Calculated properties

gaseous [Cu(iPr-amd)]2, name: (N,N'-diisopropylacetamidinato)copper dimer by ωB97X-D3(BJ) -> Hirshfeld charge per Cu atom 0.28 e, Hirshfeld charge on each N,N'-diisopropylacetamidinato ligand -0.28 e